With optB88-vdW//rev-vdW-DF2, we obtain for the reaction Rh(acac)3* → Rh(CH3C(O)CC(CH3)O)(acac)2* + H* on Al/Rh-terminated RhAl(110) (acac: acetylacetonate) (remark: this method puts whole depositions too far uphill; the surface itself rearranges; close to its periodic image, so may depend on the cell's size) a reaction energy with each species adsorbed separately of -2.45 eV.

Calculations on the reaction CH3CH(CH)NCH* → CH3CHCH* + HCN* on Al/Co-terminated CoAl(110) with optB88-vdW//rev-vdW-DF2 (remark: not checked against measurements) yield a reaction energy with each species adsorbed separately of -0.76 eV.

With rev-vdW-DF2//r2SCAN+rVV10, we obtain for the reaction [C2H3O2]* + HfCp(NMe2)3 → NMe2* + [C2H3O2]Hf(C5H5)(NMe2)2 (HfCp(NMe2)3 = (cyclopentadienyl)tris(dimethylamido)hafnium) at a full inhibitor layer of acetic acid (bound by AcOH + OH* → C2H3O2* + H2O; 3.4 per nm²), less one molecule per cell, on amorphous SiO2 surface bearing 4.1 OH groups per nm² (1.45 nm² cell) (remark: not checked against measurements; one patch of a glass that a learned potential made; the slab has a lower form) a reaction energy from the separated reactants to the adsorbed products of -0.82 eV.

With optB88-vdW//rev-vdW-DF2, we obtain for the reaction RuCp2* → Ru(cyclo[CCHCHCHCH])(Cp)* + H* on Ru(0001) (remark: this method puts whole depositions too far uphill) a reaction energy with each species adsorbed separately of -2.38 eV.